First-principles data

We ran Boltzmann equation in r2SCAN on Nb3VB4O16 in P-4m2 (temperature: 300, grain: 20) and found that its mean lattice thermal conductivity at 300 K by the Boltzmann equation in r2SCAN is 24.94 W/(m K), its lattice thermal conductivity in its worst direction at 300 K by the Boltzmann equation in r2SCAN is 22.90 W/(m K), its ratio of the best direction's lattice thermal conductivity to the worst's at 300 K by the Boltzmann equation in r2SCAN is 1.27, its mean width of the phonons, as a share of their frequency, at 300 K by the Boltzmann equation in r2SCAN is 0.8 %, its share of the lattice thermal conductivity that is tunnelling between modes at 300 K by the Boltzmann equation in r2SCAN is 2 % and its lattice thermal conductivity in r2SCAN at 300 K in grains of 20 nm is 7.4 W/(m K). When intermetallic LiZn7 in Fm-3m, #225 is calculated with DFT (r2SCAN), the volume is 14 Å³ per atom. When BiScKr2F6 in Fm-3m, #225 is calculated with DFT (r2SCAN), the electronic permittivity is 2.82, the lowest optical vibration at Γ is 70 cm⁻¹ and the highest vibration at Γ, with the longitudinal shift is 527 cm⁻¹. We ran DFT (r2SCAN) on intermetallic KLi2Hg3 in P6/mmm, #191 and found that its density is 7.28 g/cm³, its cohesive energy is 1.16 eV/atom and its states at Fermi level is 0.444 per eV per atom.